Calculations on FrRbK2Br2Cl2 [P2/m] with PET-MAD-S 1.6 (machine-learned potential) yield a G_VRH of 8.33 GPa, an E_VRH of 20.98 GPa, a maximum phonon frequency at Γ (simulation cell) of 140.4 cm^-1, a mixing energy relative to FrRbK2Cl4 and FrRbK2Br4 in the P2/m structure of 2.644 meV atom⁻¹, a Hill-averaged Poisson ratio of 0.259 and a speed of sound (longitudinal, polycrystalline) of 2.785 km s⁻¹. Calculations on a neutral V_{In} center (site 2 of 2) in MnIn2GeO6 [R3] (40-atom cell, from the pure elements) with r2SCAN yield a formation energy E_f of 3.95 eV. Calculations on the (100) surface of La2Ni2Au [Cmmm] (7.8 Å film) with HSE06 (remark: doubtful: it includes the strain energy of another functional's geometry) yield a surface formation energy of 1.12 J/m^2. With HSE06, we obtain for a Pb_{Al} center in Ca2Pd4AlGe3 [P-4m2] (1 in 4) a density of states N(E) averaged over approximately EF ± 0.4 eV of 0.396 states/eV per atom. Calculations on a neutral V_{Ga} center in Y2Ir3Ga [R-3m] (24-atom cell, from the pure elements) with PBEsol yield a formation energy E_f of 3.08 eV. With r2SCAN, we obtain for a PbSn2SSe2(110) slab [I4/mmm] (8.9 Å film) a CBM depth below vacuum of 3.58 eV. With WC, we obtain for a sheet of Hf2SnS4Se2 [Cm] (1 layer) (remark: doubtful: it includes the strain energy of another functional's geometry) an E_form of -1.11 eV per atom. Calculations on a Co_{Ag} center in AgNiTe2 [R-3m] (1 in 7) with r2SCAN+rVV10 yield a density of states N(E) averaged over approximately EF ± 0.4 eV of 0.523 states/eV per atom. Calculations on the (11-20) surface of LaAuSi [P-6m2] (10.8 Å film) with HSE06 yield a workfunction of 3.68 eV. Calculations on the (001) surface of SrRhAs [P213] (13.0 Å film) with MACE-MPA-0 (machine-learned potential) yield a surface formation energy of 0.75 J/m^2. With r2SCAN, we obtain for MnRh6Pt [Pmmm] an a of 3.819 Å, a b lattice parameter of 5.400 Å and a c lattice constant of 5.400 Å. Calculations on a Sn_{Pt} center in sudovikovite (platinum diselenide) (1 in 9) with PET-OMat-S (machine-learned potential) (remark: doubtful: it includes the strain energy of another functional's geometry) yield an energy of substitution of 0.25 eV. Calculations on AlIn2Se3 [P1] with GW (G₀W₀@r2SCAN) yield a computed Eg of 2.15 eV. With PBEsol, we obtain for the (110) surface of Ra2CaWO6 [Fm-3m] (6.0 Å film) an ionisation energy of 5.00 eV. With r2SCAN, we obtain for a CsCl-type YAl(110) slab (5.0 Å film) a density of states N(E) averaged over approximately EF ± 0.2 eV of 0.709 states/eV per atom. With PBEsol, we obtain for the (010) surface of Ba2GeO2S2 [P21/m] (12.2 Å film) a surface formation energy of 0.47 J/m^2. With HSE06, we obtain for a RbICl(100) slab [P-1] (4.6 Å film) a surface formation energy of 0.14 J/m^2. Calculations on a Cs2LiSb(010) slab [Cmcm] (13.1 Å film) with SG4 (remark: doubtful: it includes the strain energy of another functional's geometry) yield a surface formation energy of 0.40 J/m^2. Calculations on a cesium magnesium iodide(10-10) slab [P63/mmc] (14.1 Å film) with sX-LDA yield an ionisation energy of 5.93 eV. Calculations on MgCo2P2 [I4/mmm] with PBEsol+DMFT yield a largest persistent d-electron local moment in the paramagnet of 0.156 μ_B and a max. d-shell μ_inst of 1.338 μ_B. With HLE17, we obtain for a Re_{Ti} center in 1T-titanium diselenide [P-3m1] (11.1% Re) (remark: doubtful) a total spin moment per cell of 2.692 μ_B and a largest local spin magnetic moment μ_spin of 2.064 μ_B. Calculations on a Pd2NiTe2(010) slab [Ibam] (22.5 Å film) with r2SCAN+rVV10 yield a workfunction of 4.64 eV. Calculations on a neutral N interstitial in Sc8SnSb5 [I-4] (28-atom cell, from the pure elements) with LDA (remark: doubtful: it includes the strain energy of another functional's geometry) yield a formation energy E_f of -1.33 eV. Calculations on Zn4AuP7 [P1] (close pair) with BEEF-vdW (remark: doubtful: it includes the strain energy of another functional's geometry) yield a defect pairing energy (negative when pairing is favourable) of -0.542 eV. Calculations on a TaAu5(110) slab [P4/mmm] (4.1 Å film) with HSE06 (remark: doubtful) yield a workfunction of 4.84 eV. Calculations on a neutral V_{S} center (next to 2 Hf and 1 Zr) in Hf3ZrS2Se6 [Cm] (36-atom cell, from the pure elements) with HSE06+D3(BJ) (remark: doubtful: it includes the strain energy of another functional's geometry) yield a formation energy E_f of 4.57 eV. With r2SCAN, we obtain for a sodium diselenide(11-20) slab [P63/mmc] (4.7 Å film) an ionisation energy of 4.17 eV. Calculations on ZrNb2WN4 [P3m1] with optB88-vdW yield a density of states N(E) averaged over approximately EF ± 0.4 eV of 0.315 states/eV per atom. With r2SCAN, we obtain for Ca3Zn2As4 [C2/m] an a of 15.43 Å, a b lattice parameter of 4.169 Å, a c lattice constant of 6.751 Å, a density ρ of 4.575 g/cc, an average nearest-neighbor distance ⟨dNN⟩ of 2.682 Å and a lattice angle β of the conventional cell of 113.0 deg. Calculations on a ZrIrCu(100) slab [Cmcm] (6.3 Å film) with r2SCAN yield a density of states N(E) averaged over approximately EF ± 0.2 eV of 0.572 states/eV per atom. Calculations on a Sn_{Si} center in orthorhombic inverse perovskite Sr3SiO (1 in 8) with r2SCAN yield an a of 7.153 Å, a b lattice parameter of 10.12 Å, a c lattice constant of 7.149 Å, an average bond length at the dopant site (8 nearest neighbors) of 3.472 Å and a volume change per atom of 0.775 %. Calculations on a (11-20) film of platinum monoboride (about 9 Å thick) with r2SCAN yield a computed Eg of 0.00 eV.